Simulation summary

## Si(100)-(2×1):Cl with one Cl on each dimer atom, etch step (*Si)2(*SiCl)SiCl + Cl(g) → (*Si)(*SiCl)SiCl2 + *Si• (Cl• breaking the Si-Si back bond; biaxially strained by -2%), 1.14 nm² cell
HSE06-D3(BJ)//r2SCAN+rVV10 results
remark: not checked against measurements; its electronic state is in doubt; without the halogen atom's spin-orbit coupling
ΔE_rxn (separated reactants → product): -1.22 eV

## AlN, Sc substituting for Al next to Y substituting for Al, charge -1, spin 1/2, about C1 symmetry, nucleus: Sc with 4 N at 2.04 to 2.11 Å, part of the defect and with the most spin
r2SCAN on HSE06 geometries results
remark: not checked against measurements; the sign means little, as η is near 1
nuclear quadrupole coupling constant of ⁴⁵Sc: -16.2 MHz